Computed values

With PBEsol, we obtain for a neutral aluminum interstitial (Al_i) in triclinic Ga4Al2PAs5 [P1] (24-atom cell, from the pure elements) (remark: doubtful) an E_form of 2.3 eV.
With HSE06, we obtain for orthorhombic Ti3B4 [Immm] an electronic DOS in a window of about ±0.4 eV centered on the Fermi energy of 0.247 states/eV per atom.